First-principles data

Task: estimate the r²SCAN result for Mg$_{2}$GdAg intermetallic (I4/mmm, #139) (at 1.5 GPa).
Answer: volume 21.3 Å3/atom